DFT results

ordered Ga0.5Al0.5Sb (R3m), neutral vacant Sb site (next to 1 Al and 3 Ga), calculated in a cell of 28 atoms | DFT (PBE) | average outward displacement of the defect's nearest neighbors: -0.133 Å | displacement d_max of the most displaced host atom: 0.653 Å